DFT results

PBEsol predicts that Ru3Ti5 (Im-3m, No. 229) (remark: without LO-TO splitting) has a top zone-centre optical mode of 324 cm-1.
LDA gives PtNi2Ti (P4/mmm, No. 123) (remark: doubtful: it includes the strain energy of another functional's geometry) a formation enthalpy of -0.7 eV atom⁻¹.
HSE06 gives ScKSe2 (P3m1, No. 156) a theoretical lowest direct bandgap of 2.921 eV.
MACE-MPA-0 (machine-learned potential) gives Ga6Mn5 (Immm, No. 71) (remark: without LO-TO splitting) a top zone-centre optical mode of 216 cm-1.
HSE06 gives α-bismuth sesquioxide (biaxially strained by +3% in the (001) plane) a theoretical lowest direct bandgap of 3.621 eV. In the lab, unstrained Bi2O3 (β, tetragonal, P-421c) shows a band gap of 2.58 eV.
PBEsol gives AuNa3Te2 (I4132, No. 214) a m_e* of 0.25 m0.
TASK gives Zn2NiRh4Cr (P4/mmm, No. 123) a N(E) within ~0.2 eV of E_F of 0.967 states/eV per atom.
r2SCAN+D3(BJ) predicts that C6F4BrNO (P21) has an average distance from the F site to its first coordination shell of 1.325 Å.
HSE06 gives SrBaCl4 (P4/mmm, No. 123) (biaxially strained by +1.6% in the (110) plane) a m_e* of 0.47 m0.
PBEsol gives In3Cu4 (I4/mmm, No. 139) (remark: doubtful) a N(E) within ~0.2 eV of E_F of 0.335 states/eV per atom.
PBEsol gives spinel Cr2CuTe4 (↑↑ spin arrangement) a N(E) within ~0.4 eV of E_F of 0.294 states/eV per atom, a spin polarization near E_F of 42.33 % and a largest on-site spin moment of 2.843 Bohr magnetons. As measured, Cr2CuTe4 (spinel, Fd-3m) has an ordered moment of 1.982 μB (for Cr, 298 K, B site).
r2SCAN predicts that ZrRe3S4Te4 (R3m, No. 160) has an average volume per atom of 23 Å³ per atom.
r2SCAN gives HfCuSiAs (P4/nmm) (+2.25% shear strain between [001] and [100]) a N(E) within ~0.2 eV of E_F of 0.158 states/eV per atom, a total energy per atom referenced to zero strain of 1.867 meV atom⁻¹ and a stress in shear of 1.710 GPa.
HSE12s gives Mn2B3 (Cmcm, No. 63) (antiferromagnetic order between adjacent (001) planes) a magnetization M of 0.0 μ_B/atom.
r2SCAN gives ZrPbSe3 (Pnma, No. 62) a formation enthalpy of -1.2 eV atom⁻¹.
HISS gives Ni2PtRu6 (P-3m1, No. 164) (external pressure of 1.5 GPa) an average volume per atom of 13 Å³ per atom.